{"formula": "hexagonal HfRuGe", "sg": "P6̄m2, hexagonal", "xc": "MACE-MPA-0 (machine-learned potential)", "energy of formation [eV/atom]": -0.57}
{"formula": "tetragonal Ag₈InSbBi₂", "sg": "P4̄m2, tetragonal", "case": "(1,1) superlattice", "xc": "DFT (r2SCAN)", "energy of formation [eV/atom]": 0.10}
{"formula": "Sc₂Se₃", "case": "two-dimensional structure, parallel bilayer, Se-on-Se stacking", "xc": "N12-SX", "electron affinity [eV]": 4.55}
{"formula": "LaFeAl3", "sg": "Pm-3m", "xc": "DFT (PBEsol)", "bulk modulus [GPa]": 94}
{"formula": "alpha-AgGaO₂", "xc": "DFT (PBEsol)", "mean electron mass [m_e]": 0.33}
{"formula": "Ni6SiGe", "sg": "Fm-3m", "case": "1 + 1 superlattice", "xc": "DFT-LDA", "density of states within about 0.4 eV of the Fermi level [states/eV per atom]": 0.654}
{"formula": "orthorhombic IrGe", "sg": "Pnma, orthorhombic", "xc": "DFT (PBEsol)", "density of states within about 0.4 eV of the Fermi level [states/eV per atom]": 0.527}
{"formula": "tetragonal AgInS₂", "xc": "HLE17", "mean electron mass [m_e]": 0.22}